{"compound": "tausonite (strontium titanate)", "system": "lanthanum-for-strontium substitution", "method": "HSE06", "remark": "further charges may be stable; The perfect crystal gains by a distortion that a defect or a carrier set off in another calculation, so it is probably unstable at 0 K, and these numbers are for the undistorted form", "transition level ε(+1/0) measured from the VBM [eV]": 3.34, "donor ionization energy (+1/0) [eV]": 0.00}
{"compound": "BaCaMgAsP", "space_group": "Cmc21", "system": "barium vacancy", "method": "HSE06", "acceptor ionization energy (0/-1) [eV]": 0.02, "transition level ε(0/-1) measured down from the CBM [eV]": 1.29, "transition level ε(-1/-2) measured from the VBM [eV]": 0.09, "transition level ε(-1/-2) measured down from the CBM [eV]": 1.22}
{"compound": "Li4Ca2MgSi2N6", "space_group": "C2/m", "system": "oxygen-for-nitrogen substitution, 8j, frac. coords. 0.18 0.14 0.25", "method": "r2SCAN with HSE06 band edges", "remark": "further charges may be stable", "transition level ε(+1/-1) measured from the VBM [eV]": 4.25, "transition level ε(+1/-1) measured down from the CBM [eV]": 0.34}
{"compound": "monoclinic hafnium oxide", "space_group": "P21/c", "system": "lanthanum–scandium complex (La(Hf)–Sc(Hf))", "method": "PBE0", "remark": "the host may rearrange around La_Hf–Sc_Hf(0)", "transition level ε(0/-2) measured from the VBM [eV]": 1.72}
{"compound": "β-silicon nitride", "system": "phosphorus–silicon complex (P(Si)–Si(N))", "method": "r²SCAN", "remark": "P_Si–Si_N(0) can rearrange into a lower defect; P_Si–Si_N(-1) can rearrange into a lower defect; P_Si–Si_N can rearrange into a lower defect", "acceptor ionization energy (0/-1) [eV]": 1.79}
{"compound": "HfZrO4", "space_group": "Pc", "system": "Ga on Hf's site next to La on Zr's site, an ordered alloy", "method": "HSE06", "remark": "some electrons of Ga_Hf–La_Zr(-4) may be the host's own; the host may rearrange around Ga_Hf–La_Zr(-4)", "transition level ε(-2/-4) measured from the VBM [eV]": 5.44, "transition level ε(-2/-4) measured down from the CBM [eV]": 0.14}
{"compound": "Sr2Zn2O2SeS", "space_group": "P3m1", "system": "La on Sr's site, site 1a at 0 0 0", "method": "r2SCAN with HSE06 band edges", "transition level ε(+1/0) measured from the VBM [eV]": 3.06, "donor ionization energy (+1/0) [eV]": 0.03}
{"compound": "Ga2AlN3", "space_group": "Imm2", "system": "hydrogen interstitial defect", "method": "HSE06", "transition level ε(+1/-1) measured from the VBM [eV]": 2.85, "transition level ε(+1/-1) measured down from the CBM [eV]": 0.92}